DFT-PBEsol run on ordered Na0.25Li0.75O [Cm] (remark: doubtful: the cell and its end members may not have kept one structure) finished: mixing energy relative to LiO and NaO in the C2/m structure = 62.34 meV/atom
PBEsol+D3 run on ordered Na0.5Li0.5O [Cm] (remark: doubtful: the cell and its end members may not have kept one structure) finished: mixing energy relative to LiO and NaO in the C2/m structure = -2.531 meV/atom
DFT-r2SCAN run on ordered Na0.75Li0.25O [Cm] (remark: doubtful: the cell and its end members may not have kept one structure) finished: mixing energy relative to LiO and NaO in the C2/m structure = 44.58 meV/atom